Calculated properties

formula  space group  functional  result
Ti2Zn4O  P-3m1  r2SCAN  elastic shear modulus 56 GPa; modulus of elasticity in tension 146 GPa
TiCoBi  No. 216  HSE06  computed VBM–CBM gap 1.2 eV